(110)-oriented cerium antimonide surface (Fm-3m, No. 225), 6.6 Å film
functional: PBEsol
net magnetic moment: 0.47 μB per atom